monoclinic Hf2TiSe6 [C2/m]; r2SCAN+rVV10; m*_h (18° off [10−1]) 3.5 m_e; hole effective mass perpendicular to that direction 0.20 m_e
orthorhombic WO2F2 [Pmc21]; r2SCAN+rVV10; b-axis hole effective mass 1.0 m_e; c-axis hole mass m_h,c 1.4 m_e
trigonal AuRhTeO6 [P-31c]; r2SCAN; in-plane (ab) hole effective mass 1.1 m_e; c-axis hole mass m_h,c 3.1 m_e
monoclinic CsAuPSe2S [C2/m]; r2SCAN+rVV10; b-axis hole effective mass 0.55 m_e; hole effective mass along [10−1] 1.4 m_e; m*_h (25° off [101]) 5.4 m_e
CuAu-ordered InGaP2 [P-4m2]; r2SCAN; in-plane (ab) hole effective mass 0.36 m_e; c-axis hole mass m_h,c 0.48 m_e
monoclinic Li2OsO5 [Cc]; r2SCAN; effective mass of holes at 11° to the bc-plane normal 3.4 m_e; hole effective mass m_h* at 11° from [001] 10 m_e; b-axis hole effective mass 24 m_e
Ga2Te2S [Imm2]; r2SCAN+rVV10; m_h* (∥ a) 0.29 m_e; c-axis hole mass m_h,c 0.84 m_e; b-axis hole effective mass 3.4 m_e
LiIn5Cl6 [C2/m]; r2SCAN+rVV10; b-axis hole effective mass 0.29 m_e; m*_h (14° off [10−1]) 0.56 m_e; hole effective mass at 22° from the normal to the ab plane 1.1 m_e
triclinic C12H14MnN4O14 [P-1]; r2SCAN+U+rVV10; m*_h (20° off [110]) 13 m_e; m*_h (19° off [1−10]) 48 m_e
trigonal CsFeMo2O8 [P-3m1]; r2SCAN+U; in-plane (ab) hole effective mass 4.2 m_e
Sr2GaCmO5 [Fmmm]; r2SCAN; b-axis hole effective mass 0.89 m_e; m_h* (∥ a) 7.2 m_e
rhombohedral Li2NiCoF6 [R3]; r2SCAN+U; in-plane (ab) hole effective mass 16 m_e; c-axis hole mass m_h,c 14 m_e